Simulation summary

Q: What does r²SCAN+rVV10 give for TiTaIn2 in P4/mmm?
A: The heat of formation is -0.1 eV atom⁻¹.

Q: What does SevenNet-0 (machine-learned potential) give for PdRb2F3Br in Amm2?
A: The heat of formation is -1.9 eV atom⁻¹.

Q: What does GGA-PBEsol give for Rb2MnPbS4 in I-42m (remark: not the ground state; doubtful: it relaxed to a cell whose proportions differ from the given one's by over 8%)?
A: The heat of formation is -0.7 eV atom⁻¹.

Task: estimate the RPA@r²SCAN result for Be4Se3O in Amm2.
Answer: heat of formation -1.2 eV atom⁻¹